Calculated properties

At the LDA on r2SCAN+rVV10 geometries level, a free-standing (110) slab of polar orthorhombic (Pca21) HfO₂ with 4 cation layers (uncapped clean surfaces, c-axis polar) (remark: not checked against measurements) shows a surface energy (mean of both faces) of 1.79 J/m2, an energy relative to the bulk monoclinic (P21/c) phase of 1070.1 meV per cation, an energy of the crystal that it was cut from relative to the bulk monoclinic (P21/c) phase of 48.6 meV per cation and a magnitude of the difference between its faces' vacuum levels of 0.00 eV.
According to r2SCAN on r2SCAN+rVV10 geometries, a free-standing (111) slab of polar orthorhombic (Pca21) ZrO₂ with 5 cation layers (polar axis ∥ c, H₂O adsorbed on both sides (1 per side per 46 Å² cell), the positive side losing 1 H⁺ per cell to the negative side) (remark: not checked against measurements) has a surface energy (mean of both faces, relative to the crystal and free H2O at 0 K) of 0.74 J/m2, an energy relative to the bulk monoclinic (P21/c) phase and free H2O at 0 K of 262.6 meV per cation, an energy of the crystal that it was cut from relative to the bulk monoclinic (P21/c) phase of 50.0 meV per cation and an energy change from the bare film (per cell, taking up H2O, negative if favorable) of -3.451 eV.